Simulation summary

* scheelite-type CaMoO4 (space group I4_1/a, #88), +1% equibiaxial strain in (110), other strain components zero: vdW-DF-C09 energy relative to the unstrained cell 1.570 meV/atom, mean in-plane stress, positive in tension 1.936 GPa
* CrB-type VB (space group Cmcm), -0.8% uniaxial strain along [010]: PET-OMAD-S (machine-learned potential) energy relative to the unstrained cell 0.943 meV/atom, uniaxial stress, positive in tension -4.404 GPa
* Sn3SiGe4 (space group Amm2), -0.5% biaxial strain in the (100) plane: GFN1-xTB (tight binding) energy relative to the unstrained cell 0.381 meV/atom, mean in-plane stress, positive in tension -0.406 GPa
* tetragonal zircon BiVO4, under biaxial strain of -1.6% in the (001) plane: r2SCAN energy relative to the unstrained cell 4.701 meV/atom, mean in-plane stress, positive in tension -3.411 GPa